At the r2SCAN+rVV10 level, a surface Ru atom (bonded to 6 Al and 4 Ru, and to Zn of the adsorbate; level with the adsorbate-free surface's top heavy atom; one of 2 alike) beside reacted ZnEt2 (split into C2H5Zn (on Ru) and C2H5 (on Ru)) on clean RuAl(110) surface (surface coverage 1.00 nm⁻²) (remark: other products may be lower) shows a shortest bond length Ru-Al of 2.55 Å, a longest bond length Ru-Al of 2.60 Å, a shortest bond length Ru-Ru of 2.91 Å, a longest bond length Ru-Ru of 3.11 Å and a bond length Ru-Zn (to the adsorbate) of 2.56 Å.